Computed values

Compound & Space group & System & Theory & Remark & Result \\
\hline
o-HfO2 & #29 & aluminum substitutional on hafnium & HSE06 hybrid DFT & - & transition level above valence band (0/-1) 1.01 eV; transition level below conduction band (0/-1) 5.07 eV \\
sinoite (N2OSi2) & - & hydrogen interstitial defect neighboring a silicon monovacancy & HSE06 hybrid DFT & v_Si–H_i(-3) may not be converged & net spin moment (charge -3) 0 μB \\
monoclinic O9Se2V2 & #14 & lithium interstitial defect & r2SCAN+rVV10 with HSE06 band edges & further charges may be stable & zero phonon line (hole capture at charge 0) 2.51 eV; relaxation energy (hole capture at charge 0) 0.58 eV; mean phonon energy (hole capture at charge 0) 90 meV; lower bound on the Huang Rhys factor (hole capture at charge 0) 6.4; classical barrier to nonradiative capture (hole capture at charge 0) 1.61 eV; emission peak if radiative (hole capture at charge 0) 1.93 eV \\
monoclinic IrTaTe4 & #8 & - & r2SCAN+rVV10 & - & theoretical band gap 0.00 eV \\
tetragonal AsCuMg & #129 & dysprosium substitutional on copper, optimal growth conditions for forming the defect & r2SCAN with HSE06 band edges & further charges may be stable & formation energy with Fermi level at valence band top (charge +2) 3.91 eV; formation energy with Fermi level at valence band top (charge +1) 4.10 eV; formation energy with Fermi level at valence band top (charge 0) 4.32 eV \\
cubic ordered ZnSe0.875S0.125 & #216 & sulfur on the selenium site, 4a position (0, 0, 0), optimal growth conditions for forming this defect & r2SCAN with HSE06 band edges & - & formation energy with Fermi level in mid gap 0.07 eV \\
triclinic F3InMn(010) slab & #2 & terminated by F over In & r2SCAN+U+rVV10 & - & surface energy 0.36 J/m2 \\
orthorhombic F5GaMg(010) slab & #20 & terminated by 2 F over Mg, from the bulk band edges & r2SCAN meta-GGA & - & electron affinity 1.46 eV \\